the gas-phase reaction SnF → Sn + F | PBE0-D3(BJ) (remark: spin-orbit coupling is treated only roughly) | bond dissociation enthalpy at 298 K 455.9 kJ/mol | reaction entropy at 298 K and 1 bar 86 J/(mol K)
one Cu atom adsorbed on the W(110) slab with an applied equibiaxial tensile strain of 3% | RPBE (remark: the same calculation in r2SCAN+rVV10 missed its lab check on metal adatoms) | adsorption energy from the free atom (negative if bound) -3.133 eV
dissociative electron attachment to gas-phase CH<sub>2</sub>=CF forming CH<sub>2</sub>C⁻ + F, parent molecule: 1-fluorovinyl radical | ωB97M-V//ωB97X-D3(BJ) (remark: not checked against measurements) | thermochemical threshold energy at 0 K 3.37 eV
perovskite LaGaO3, stress-free, space group Pnma | r2SCAN+rVV10 (remark: not checked against measurements) | shortest pseudocubic lattice constant 3.883 Å | middle pseudocubic lattice constant 3.891 Å | longest pseudocubic lattice constant 3.891 Å | volume per formula unit 58.80 Å³ | largest displacement from an ideal site 0.39 Å